Calculated properties

Crystal	Space group	System	Method	Remark	Result
HfNbN2	P4/mmm, #123	-	r²SCAN	doubtful	⟨vF⟩ 8.186 10⁵ m/s
HfSi3C4	P3m1, #156	under 3 GPa	GGA-PBE	-	orientationally averaged effective hole mass (harmonic average) 0.395 m₀
HfSiGe2	P-4m2, #115	-	SCAN	-	D(E) averaged from about 0.2 eV below to about 0.2 eV above EF 0.299 states/eV per atom; ⟨vF⟩ 3.375 10⁵ m/s
NiAuSn6Bi2	P2, #3	-	GGA-PBEsol	-	cell volume per atom 24.6 Å3/atom